We ran HSE06 on Tl2CdZnF6 [Fm-3m] (on the lattice of Cs2CdZnF6) and found that its computed band gap is 5.27 eV.